crystal & space group & case & theory & remark & result \\
\hline
adsorbate-free Rh(111) & - & surface Rh atom (bonded to 9 Rh, and to Ga of the adsorbate; level with the adsorbate-free surface's top heavy atom; one of 2 alike) beside reacted GaMe3 (split into CH3Ga (on Rh) and 2 × CH3 (on Rh)), adsorbate coverage of 1.01 per nm² & PBEsol ΔSCF on r²SCAN+rVV10 geometries & its lab check passed, but had no case like this; other products may be lower & Fermi-referenced Rh 3d5/2 XPS binding energy calibrated to a single measured peak 306.78 eV; ΔBE(Rh 3d5/2) vs. the substrate peak -0.43 eV \\
α-Ga2O3 & R-3c & Sb on Ga's site & r2SCAN & this charge state isn't settled & QTAIM charge of the Sb atom with the defect in the +2 charge state 3.09 e; QTAIM charge of the Sb atom with the defect in the 0 charge state 2.05 e \\
gaseous Pd(PF3)2 & - & - & PBE0-D3(BJ) & - & total dipole moment 1.10 D; HOMO level -7.28 eV; computed energy difference between the LUMO and the HOMO 5.36 eV; zero-point vibrational energy (ZPVE) 53.0 kJ/mol; standard molar entropy at 298 K 457 J/(mol K); harmonic frequency of the strongest IR band 859 cm-1 \\
reaction 2 Ni(CO)4(g) + 1/2 Si2H6(g) → Ni2Si(s) + 8 CO(g) + 3/2 H2(g) & - & - & rev-vdW-DF2 & this method missed its lab check, putting depositions too far uphill & reaction energy (electronic) 3.81 eV; free energy of reaction, ΔG_r, at 200 °C and a partial pressure of 1 bar for each gas -1.01 eV; free energy of reaction, ΔG_r, at 300 °C and a partial pressure of 1 bar for each gas -1.92 eV; free energy of reaction, ΔG_r, at 400 °C and a partial pressure of 1 bar for each gas -2.83 eV \\
silicon carbodiimide nitride & Aea2 & arsenic at the carbon position & HSE06 & a lower state may be missing; this method missed its lab check on levels & photoluminescence linewidth at 300 K for recombination of a conduction-band electron with the defect in charge state 0 0.65 eV \\
clean copper (111) surface & - & reaction MeSH → SMe* + H* (by S-H scission; MeSH = methanethiol), 0.88 nm² supercell & rev-vdW-DF2//r²SCAN+rVV10 & not checked against measurements & final-state energy with products adsorbed, relative to reactants at infinite separation -1.17 eV \\
Na adatom on monolayer 1H-MoS2 (free-standing, one S vacancy in the upper face) under 2% biaxial tension & - & at the site where it settles coming from above, 80 atoms per repeat unit of the sheet & HSE06+rVV10 on r²SCAN+rVV10 geometries & - & E_HOMO − E_vac (atom side) -5.53 eV; LUMO level, with the atom-side vacuum level as zero -4.31 eV \\
amorphous In2O3 & - & O atom (bonded to 3 In; 3.13 Å from the defect) at interstitial H (charge -1; as a hydroxyl; nearest metals In at 2.6 Å, In at 2.7 Å, In at 2.8 Å, In at 2.9 Å and In at 3.0 Å) & LAK on r²SCAN geometries & such values missed their lab check; a learned potential made the glass; metals trap two of the electrons, and in HSE06 such forms are almost never as stable as charge +1; includes a lasting rearrangement of the glass & C_Q(¹⁷O) 3.59 MHz \\
Ti-site Li in amorphous Ti42C17N41 & - & arithmetic mean over sites & RPBE on r²SCAN geometries & not checked against measurements; a learned potential made the glass & substitutional defect formation energy (bulk Li and bulk Ti reservoirs) 1.88 eV \\
the gas-phase reaction H2O + cyclo[OSiH2OSiH2] → HOSiH2OSiH2OH & - & second reactant: a molecular model of a siloxane ring of two Si; surface modeled: silica & ωB97M-V//ωB97X-D3(BJ) & - & Eckart tunneling correction factor for the highest transition state at 100 °C 1.2; Eckart tunneling correction factor for the highest transition state at 200 °C 1.1; Eckart tunneling correction factor for the highest transition state at 300 °C 1.1; Eckart tunneling correction factor for the highest transition state at 400 °C 1.1 \\
CF2 adsorbed on Si0.5Ge0.5(100)-(2×1), with one H on each dimer atom & - & coverage 0.82 per nm², intact & rev-vdW-DF2//r²SCAN+rVV10 & not checked against measurements; one random arrangement of the alloy; at best metastable, as a reacted form is lower in r2SCAN+rVV10 & E_ad (negative values indicate attraction to the surface) -0.17 eV \\
initially bare Si(100), with buckled dimers (p(2×2)), after adsorbing 0.8 HBr per nm² & - & reaction HBr(g) → HBr(surface, split or whole), 1.18 nm² cell & r²SCAN+rVV10 & this method missed its lab check on metals & integral reaction energy at this coverage, averaged from zero coverage -3.00 eV \\
interstitial H2O (molecular or as 2 OH) in a-In-Ga-Zn-O with In:Ga:Zn = 2:3:1 & - & at a site beside a void where it rests at charge 0 as two hydroxyls, with O bonded to Zn at 2.03 Å, In at 2.17 Å, In at 2.49 Å, and O bonded to Zn at 2.00 Å, In at 2.18 Å, In at 2.29 Å, Fermi level at the conduction band minimum, against water vapour & r2SCAN & a learned potential made the glass; not checked against measurements, and a related check on crystals missed; without dispersion; one site in one model & defect formation energy, q = 0 -1.28 eV \\
polar orthorhombic (Pca21) Hf0.5Zr0.5O2 with In on 3.12% of the cation sites and Ta on 3.12% of the cation sites & - & stress-free, one quasi-random Hf15Zr15InTaO64 cell & LDA & not checked against measurements & computed band gap (counting any defect levels) 3.69 eV \\
the reaction IrH(PF3)4(g) + 2 O2(g) → Ir(s) + 4 POF3(g) + 1/2 H2(g) & - & - & r²SCAN+rVV10//rev-vdW-DF2 & this method missed its lab check, putting depositions too far uphill & reaction energy (electronic) -9.47 eV; free energy of reaction, ΔG_r, at 200 °C and a partial pressure of 1 bar for each gas -10.30 eV; free energy of reaction, ΔG_r, at 300 °C and a partial pressure of 1 bar for each gas -10.46 eV; free energy of reaction, ΔG_r, at 400 °C and a partial pressure of 1 bar for each gas -10.61 eV \\
vacuum-separated ZrO2 (101) slab containing 6 cation planes and constructed from the tetragonal structure (space group P42/nmc) & - & indexed on a 3.6 × 3.6 × 5.2 Å cell, 1×2 cell, bare, doped with 2 Y for Zr and 1 O vacancy per 91 Å² cell, dopants in the second cation layer & r²SCAN+rVV10 & this method missed its lab check & yttrium segregation energy with respect to the slab center (negative values favor segregation) -0.605 eV per Y \\
low-density a-InGaZnO4 (ρ = 5.53 g/cm³) & - & Ga atom (bonded to 4 O at 1.79 to 1.90 Å), quenched sample no. 8, free of defects & HSE06 on r²SCAN geometries & such values missed their lab check; a learned potential made the glass & ⁷¹Ga quadrupolar coupling constant C_Q -16.2 MHz \\
180° domain wall on (010) in polar orthorhombic (Pca21) Hf0.5Zr0.5O2 & - & with the tetragonal pattern kept and the polar layers shifted by half a cell, cations ordered in planes that alternate along c, at -3% biaxial strain across the polar axis & r²SCAN+rVV10 & not checked against measurements & computed band gap (of a single domain, on the supercell's k-mesh) 4.49 eV; computed band gap (with the walls, on the supercell's k-mesh) 4.41 eV; valence band maximum relative to that of a single domain 0.09 eV; CBM relative to the single-domain CBM 0.00 eV \\
fluorinated wurtzite ZnO(10-10) with 11.9 F/nm² & - & reaction Zn(tfac)* + F* + Htfac(g) → Zn(tfac)2* + HF(g) (tfac = trifluoroacetylacetonate) at a top Zn atom (originally bonded to 4 F and 1 O), 1.34 nm² surface cell & ωB97M-V//r²SCAN+rVV10 & not checked against measurements; the surface is metastable, as it has a lower form & energy change on ligand uptake -0.61 eV \\
TiO2:Sc,H (rutile, 1 Sc_Ti + 1 H_i in 8 f.u.) & - & lowest-energy config. found, stress = 0, SG P1, ideal rutile axes, a ≤ b & PBEsol on r²SCAN+rVV10 geometries & not checked against measurements & mean Born effective charge Z*_aa of O -2.86 e; average Born effective charge of O along the b axis -2.90 e; avg. O Born effective charge (BEC, cc component) -3.37 e; mean Born effective charge Z*_aa of H 0.82 e; average Born effective charge of H along the b axis 0.49 e; avg. H Born effective charge (BEC, cc component) 0.40 e \\
Ta(CH3)3Cl2 + SiH3 → Ta(CH3)3Cl + SiH3Cl (abstraction, gas phase) & - & - & ωB97M-V//ωB97X-D3(BJ) & - & Eckart tunneling correction factor for the highest transition state at 100 °C 1; Eckart tunneling correction factor for the highest transition state at 200 °C 1; Eckart tunneling correction factor for the highest transition state at 300 °C 1; Eckart tunneling correction factor for the highest transition state at 400 °C 1 \\
O interstitial in amorphous In-Ga-O (In:Ga = 1:1) & - & averaged across sites & DD-PBE0 & a learned potential made the glass; not checked against measurements, and a related check on crystals missed & (0/2-) CTL below the CBM 1.34 eV; (0/2-) CTL above the VBM 2.25 eV \\
dissociative attachment of a free electron to Si2HCl5 (gas phase, products Si(SiCl3)Cl2⁻ and H) & - & parent molecule: pentachlorodisilane & B2GP-PLYP-D3(BJ)//ωB97X-D3(BJ) & not checked against measurements & thermodynamic threshold energy at 0 K 0.59 eV \\
amorphous Al2O3 surface at a coverage of 7.2 OH per nm² & - & O atom (bonded to C, and to Al of the surface) of intact adsorbed butanal, adsorbate coverage of 0.90 per nm² & PBEsol ΔSCF on r²SCAN+rVV10 geometries & not checked against measurements; one small patch, and a learned potential made the glass; the surface is metastable, as it has a lower form; less sure, as electrons probably drifted into a level that the hole pulls down & core-level O 1s binding-energy shift (relative to O bonded to C in gaseous butanal) 0.38 eV \\
a free-standing (100) film of 6 cation layers cut from tetragonal (P42/nmc) Hf0.5Zr0.5O2 & - & indexed on a 3.6 × 3.6 × 5.2 Å cell, Hf and Zr in alternate planes, bare & PBEsol on r²SCAN+rVV10 geometries & not checked against measurements; the film left that phase as it relaxed, and what it became depends on the search & surface excess energy per unit area relative to the parent crystal, averaged over both sides 1.176 J m-2; energy with respect to the bulk monoclinic (P21/c) phase 560.4 meV per cation; vacuum-level difference ΔE_vac between the two sides (absolute value) 0.00 eV \\
N on S's site beside N on S's site in the same plane in free-standing monolayer 2H-MoS2 & - & - & rev-vdW-DF2 & such values missed their lab check & (1+/0) CTL above the VBM -0.24 eV; (1+/0) CTL below the CBM 1.96 eV; ε(+1/0) vs. vacuum -6.40 eV; (0/1-) CTL above the VBM 1.02 eV; (0/1-) CTL below the CBM 0.71 eV; ε(0/-1) vs. vacuum -5.14 eV \\
F in place of O at the head-to-tail 90° domain wall on (101) in tetragonal PbTiO3 & - & charge +1, defect at (0, 0.5, 0.5) of the non-polar parent's cell, one defect per 89 Å² of wall & r²SCAN on r²SCAN+rVV10 geometries & not checked against measurements; the periodic cell distorts the wall's potential step; uncorrected for its images' field, which can attract the wall; a lower bound & highest overall energy barrier for domain-wall motion past the defect in the easier direction 0.082 eV; overall barrier to wall passage through the defect, higher-barrier direction 0.097 eV \\
the aqueous reaction H3PO4 + Sc(OH)2(OSc(OH)2(H2O))(H2O) → Sc(OH)2(OP(O)(OH)2)(H2O) + Sc(OH)3(H2O) & - & undissociated molecules at 1 mol/L in pure water, no explicit solvent & ωB97M-V/C-PCM//B3LYP-D4 & checked against only a few measurements & ΔG of reaction (25 °C) -10.4 kJ/mol \\
second intermediate in the aqueous cleavage of the Si-N bond of Si(OPO(OH)2)(OH)2-NHSiH3 (a cluster model of nitride in phosphoric acid) by water & - & 3 further explicit waters, in pure water, associative path; at this point: adduct & B3LYP-D4/C-PCM & - & Si–N distance to the leaving group 2.002 Å \\
the reaction AlH(CH3)2I* + Cu* → Al(CH3)2I* + CuH* on Al-terminated θ-CuAl2(001) & - & - & harmonic transition-state theory on RPBE//rev-vdW-DF2 & the surface itself rearranges; only an estimate, as no saddle converged & log10 of the forward rate constant in site⁻¹ s⁻¹ at 200 °C and unit coverages 0.9; log10 of the forward rate constant in site⁻¹ s⁻¹ at 300 °C and unit coverages 2.7; log10 of the forward rate constant in site⁻¹ s⁻¹ at 400 °C and unit coverages 4.0 \\
oxygen vacancy with 2 incorporated hydrogen atoms near the interface of amorphous Al2O3 on amorphous InGaZn4O7 & - & in the amorphous InGaZn4O7, 0.2 Å away from interface 2 & HSE06 & one site in one model; a metastable level; includes a wider rearrangement of the stack; this method missed its lab check & defect level (+1/0) above E_V of a-InGaZn4O7 2.08 eV \\
diamond-cubic Ge & Fd-3m & interstitial H, charge +1, no free-carrier scattering, 1e20 defects/cm³ & HSE06 (partly with r²SCAN force constants) + T-matrix and Boltzmann transport & the same calculation in r2SCAN missed its lab check on dopants that give free carriers; rough, as an atom is too loosely held to be harmonic & κ_L at 200 K 86.2 W/(m K); κ_L at 400 K 42.6 W/(m K); κ_L at 600 K 28.1 W/(m K) \\